formula  system  functional  remark  energy relative to 0.875 perovskite SrTiO3 + 0.125 perovskite NaTaO3 [meV per formula unit]
perovskite-phase SrTiO₃ with Na occupying 1 of the Sr sites and Ta occupying 1 of the Ti sites in 8 formula units  a single unstressed quasi-random cell  r2SCAN+rVV10  not checked against measurements  42.2